Simulation summary

Crystal & Symmetry & Functional & Remark & Formation energy [eV/atom] \\
\hline
La2Te2HF & P-6m2 & BLYP & - & -2.1 \\
CoNi$_{5}$Si$_{3}$ & I$\bar{4}$m2, #119 & PET-OMat-S (machine-learned potential) & - & -0.4 \\
SrCaO$_{2}$ & P$\bar{3}$m1, #164 & DFT-PBEsol & - & -2.8 \\
Zr$_{2}$AlC MAX phase & P6$_{3}$/mmc, #194 & DFT-PBEsol & - & -0.7 \\
In5AlN4As2 & P3m1 & PET-OMAD-S (machine-learned potential) & - & 0.0 \\
Rh$_{4}$Co$_{6}$NiRu & P$\bar{1}$, #2 & DFT-HSE06 & doubtful: it includes the strain energy of another functional's geometry & -0.1 \\
CrCo$_{5}$ & P4/mmm, #123 & RPA@PBEsol & doubtful: it includes the strain energy of another functional's geometry & 0.1 \\
BaAlSiF & P4/nmm, #129 & DFT-PBEsol & - & -1.7 \\
CdHfSi2O7 & C2 & DFT-PBEsol & - & -2.7 \\
In$_{2}$Al$_{2}$PAs$_{3}$ & P3m1, #156 & GAM & - & 0.1 \\
Au$_{2}$CuSn$_{4}$ & C2/m, #12 & DFT-PBEsol & - & -0.2 \\
PdAu$_{2}$F$_{5}$ & C2/m, #12 & DFT-PBEsol & - & -0.8 \\
CaCuTiH$_{6}$ & F$\bar{4}$3m, #216 & DFT-PBEsol & - & 0.0 \\
SnGe$_{2}$SSe$_{2}$ & P3m1, #156 & SOGGA11 & - & -0.2 \\
MgLa$_{2}$SiSe$_{6}$ & R$\bar{3}$, #148 & vdW-DF3-opt1 & doubtful: it includes the strain energy of another functional's geometry & -1.3 \\
FeCoGa & I4mm, #107 & WC & - & -0.1 \\
Ti$_{2}$WRuN$_{4}$ & P$\bar{6}$m2, #187 & WC & doubtful: it includes the strain energy of another functional's geometry & -0.8 \\
MgCoAl$_{4}$O$_{8}$ & F$\bar{4}$3m, #216 & DFT-HSE06 & - & -2.9 \\
Li$_{3}$NbO$_{4}$ & P2/c, #13 & SOGGA11 & doubtful: it includes the strain energy of another functional's geometry & -2.2 \\
Mg2CaBN3 & P63/mmc & PET-OMAD-S (machine-learned potential) & - & -0.9 \\
HfZr$_{3}$S$_{6}$Se$_{2}$ & P3m1, #156 & DFT-r2SCAN & doubtful: it includes the strain energy of another functional's geometry & -1.7 \\
TiTa$_{2}$SiC$_{4}$ & R3m, #160 & DFT-r2SCAN & - & -0.4 \\
CoNi3Cu4 & Cmm2 & DFT-HSE06 & doubtful: the cell isn't fully relaxed & 0.0 \\
Ba$_{3}$SiO$_{5}$ & I4/mcm, #140 & MACE-MPA-0 (machine-learned potential) & - & -3.0 \\
RuInO$_{4}$ & P2$_{1}$/c, #14 & SOGGA & doubtful: it includes the strain energy of another functional's geometry & -1.2 \\
BaPr$_{2}$Sc$_{2}$O$_{7}$ & I4/mmm, #139 & MACE-MPA-0 (machine-learned potential) & - & -3.5 \\
SiGe$_{7}$ & P$\bar{4}$m2, #115 & DFT-r2SCAN & - & 0.0 \\
Pb5Sn2S7 & Immm & DFT-PBEsol & - & -0.5 \\
Hg$_{2}$Zn$_{3}$S$_{2}$Te$_{3}$ & R3m, #160 & DFT-PBEsol & - & -0.3 \\
NaK3ZrSe2S2 & Cmm2 & DFT-PBEsol & - & -1.2 \\
AgInSeS & R3m, #160 & PET-OMAD-S (machine-learned potential) & - & -0.4 \\
tetragonal Zn$_4$CsAs$_3$ & P4/mmm, tetragonal & MACE-MPA-0 (machine-learned potential) & - & -0.3 \\